{"formula": "strontium silver oxide Sr5AgO6", "sg": "C2/m", "case": "(010) facet, 15.8 Å thick", "xc": "DFT (r2SCAN)", "calculated Eg [eV]": 0.00}
{"formula": "(100) UPAs surface", "sg": "P4/nmm", "case": "7.6 Å thick", "xc": "DFT (r2SCAN)", "calculated Eg [eV]": 0.00}